Computed values

| Crystal | Space group | System | Theory | Volume [Å³ per atom] |
|---|---|---|---|---|
| GdGaAl3 | I4mm | - | r²SCAN | 19.5 |
| Pb2SeTe | R-3m | -3% (0001) biaxial strain | GGA-PBEsol | 29.9 |
| RhNaTe2 | R-3m | - | PBEsol0 | 24.6 |
| CuGaAl2 | Cmcm | - | SevenNet-l3i5 (machine-learned potential) | 16.1 |
| SrH2PbO2BrCl | Cm | - | MACE-MPA-0 (machine-learned potential) | 19.5 |
| CoIrNb | P6_3/mmc | at p = 12 GPa | r2SCAN+SOC | 13.3 |
| Ni5Zr | Cmmm | - | EAM (force field) | 12.0 |
| ZnCdSrSi2 | I-4m2 | - | SCAN | 20.6 |
| TiHfZn2N4 | P2/m | - | PET-OMat-S (machine-learned potential) | 10.7 |
| Au4Rb4Se2TeS | Imm2 | at p = 2 GPa | MACE-MPA-0 (machine-learned potential) | 31.7 |
| ZnInAlSe3S | P1 | - | PET-OMAD-S (machine-learned potential) | 24.4 |
| Au2Pd3La | P6/mmm | - | GGA-PBEsol | 18.9 |
| CdZn3Te4 | Pm | - | MACE-MPA-0 (machine-learned potential) | 31.5 |
| Ir2CaBaN2 | P-4m2 | - | PET-MAD-S 1.6 (machine-learned potential) | 18.9 |
| Zn3NF3 | Pm-3m | - | r²SCAN | 11.0 |
| PbBi2O4 | R-3m | - | DFT-LDA | 18.7 |